{"compound": "LiYGe2O6", "space_group": "C2/c", "method": "r2SCAN", "energy above hull [meV/atom]": 43, "cohesive energy [eV/atom]": 5.49, "density [g/cm³]": 4.33}